Simulation summary

Q: What does PBEsol give for Sc2InGaO6 [R3]?
A: The calculated band gap is 3.72 eV.

Q: What does PBE give for InAlPAs [Pmm2] (lattice parameters set to InAlPSb values)?
A: The Debye temperature from elastic wave velocities is 316.3 K.

Q: What does LDA give for a sheet of Bi2Te3 (+0.75% biaxial strain in its plane)?
A: The strain energy is 0.900 meV atom⁻¹ and the average in-plane stress (tensile positive) is 0.567 N/m.

Q: What does PBE give for Cd2ZnSSe2 [I-4m2]?
A: The elastic tensor component C13 is 43.68 GPa, the elastic tensor component C33 is 68.19 GPa, the elastic tensor component C44 is 26.81 GPa, the VRH Poisson's ratio is 0.333, the longitudinal sound speed in the polycrystalline material is 3.901 km s⁻¹ and the v_t (polycrystal) is 1.951 km s⁻¹.